DFT results

| compound | space group | system | functional | remark | result |
|---|---|---|---|---|---|
| Ta$_3$V$_4$Sn intermetallic | P4/mmm | $\mathrm{Va_{Ta}}$ (q = 0) defect (site 3 of 3), 32-atom host supercell | HSE06 | - | density of states within about 0.4 eV of the Fermi level 0.808 states/eV per atom |
| Rh$_2$PtIn intermetallic | I4/mmm | $\mathrm{Cd_{In}}$ defect, 1 out of 8 | WC | - | density of states within about 0.4 eV of the Fermi level 1.112 states/eV per atom |
| V$_4$Pt$_5$Pd intermetallic | P4/mmm | - | HSE06 | - | density of states within about 0.4 eV of the Fermi level 0.462 states/eV per atom |
| Sc2AsO | R-3m | Cl substituting for O, 14.3% Cl | r2SCAN | - | density of states within about 0.4 eV of the Fermi level 0.360 states/eV per atom |
| Zr$_4$TiN$_5$ (zirconium titanium nitride) | I4/m | - | BEEF-vdW | - | density of states within about 0.4 eV of the Fermi level 0.393 states/eV per atom |
| Ba$_2$EuNbO$_6$ (barium europium niobium oxide) | I4/m | - | r2SCAN | - | density of states within about 0.4 eV of the Fermi level 0.282 states/eV per atom; spin polarisation near the Fermi level 100 %; largest spin moment on one atom 5.895 μB |
| Sr$_2$Pd$_4$AuGa$_3$ intermetallic | P-4m2 | $\mathrm{Au_{i}}$ (q = 0) defect, 30-atom host supercell | HSE06 | doubtful: a label or description may not fit the structure that was computed | density of states within about 0.4 eV of the Fermi level 0.354 states/eV per atom |
| LaPd4Pt2Sb | P-4m2 | - | MS1 | - | density of states within about 0.4 eV of the Fermi level 0.385 states/eV per atom |
| YB (yttrium boride) | R-3m | $\mathrm{Vac_{B}}$ (q = 0) defect, 28-atom host supercell | PBEsol | - | density of states within about 0.4 eV of the Fermi level 0.735 states/eV per atom |
| TiNb$_2$Ga$_2$ intermetallic | P4/mbm | - | r2SCAN | - | density of states within about 0.4 eV of the Fermi level 0.726 states/eV per atom |
| MgZr$_3$Ti$_2$ intermetallic | P4/mmm | - | PBEsol | - | density of states within about 0.4 eV of the Fermi level 1.098 states/eV per atom |
| HfS$_4$Se$_6$Ti$_4$ | P3m1 | - | HSE06+D3(BJ) | - | density of states within about 0.4 eV of the Fermi level 0.166 states/eV per atom; shear modulus (Hill average) 36.51 GPa; Young's modulus (Hill average) 87.01 GPa; elastic constant C11 142.6 GPa; elastic constant C12 27.01 GPa; elastic constant C13 13.49 GPa |